First-principles data

[r2SCAN on HSE06 geometries] wurtzite GaN in P63mc, interstitial O, charge -1, spin 1/2, about Cs symmetry, nucleus: Ga with 4 N at 1.94 to 2.01 Å and 1 O at 2.11 Å, 1.94 Å from the atom with the most spin, mean of 2 alike (remark: this charge is never the stable one; the isotropic part lacks core polarization; in a test radical the isotropic part was over 25% off the all-electron value): isotropic hyperfine parameter a(⁶⁹Ga) = -53.3 MHz, ⁶⁹Ga anisotropic hyperfine parameter b (A∥ = a + 2b) = 2.04 MHz